{"formula": "Pb3CdSeSTe2", "sg": "#1", "xc": "DFT (r2SCAN)", "avg. distance from S to its 6 NNs [Å]": 3.020}
{"formula": "BiSb3S2Te4", "sg": "#8", "xc": "PBE+D3(BJ)", "avg. distance from S to its 6 NNs [Å]": 2.922}
{"formula": "CrGe2Se2S", "sg": "#71", "xc": "DFT (r2SCAN)", "avg. distance from S to its 6 NNs [Å]": 2.681}